DFT results

1. Ti2SnO6 (P-31m), (10-10) surface, 13.0 Å film: optPBE-vdW computed band-gap energy 1.67 eV
2. lanthanum yttrium gallium nitride (La2YGaN) (No. 123), neutral N vacancy, 30-atom host supercell: v2-sregTM density of electronic states g(E) within roughly 0.4 eV on either side of the Fermi level 0.671 states/eV per atom